Within r2SCAN+rVV10, Ga7 La3 Pt4(001) surface (space group C2/m, monoclinic) is found to have a surface energy per unit area of 1.25 J m-2.
Within r2SCAN+rVV10, the (100) surface of TiTa2C (space group Cmmm) is found to have a surface energy per unit area of 2.65 J m-2.
Fe3 Si2 V1(001) surface (space group C2/m, monoclinic) was studied in r²SCAN, where its surface energy per unit area equals 1.82 J m-2.
Within r2SCAN+rVV10, C1 Sc3(01-13) surface (space group P-3m1, trigonal) is found to have a surface energy per unit area of 1.44 J m-2.
Within r2SCAN+rVV10, Ag1 C6 F5(110) surface (space group Cmcm, orthorhombic) is found to have a surface energy per unit area of 0.17 J m-2.
The (11-20) surface of CePd5As (space group R-3) was studied in r²SCAN, where its surface energy per unit area equals 1.26 J m-2.
Ge1 Tc2(112) surface (space group I4/mmm, tetragonal) was studied in r²SCAN, where its surface energy per unit area equals 1.80 J m-2.
Within r²SCAN, Ba1 Cu2 Sb2(100) surface (space group P4/nmm, tetragonal) is found to have a surface energy per unit area of 0.63 J m-2.
Within r²SCAN, La2 Nb1 O5(100) surface (space group C2/m, monoclinic) is found to have a surface energy per unit area of 1.10 J m-2.
The (201) surface of HfNi4As2 (space group P42/mnm) (no spin) was studied in r²SCAN, where its surface energy per unit area equals 1.57 J m-2.
Within r²SCAN, Ag1 Ga2 Li2(0001) surface (space group R-3m, rhombohedral) is found to have a surface energy per unit area of 0.56 J m-2.
O3 Sr1 U1(010) surface (space group Pnma, orthorhombic) was studied in r²SCAN (remark: may be polar), where its surface energy per unit area equals 0.81 J m-2.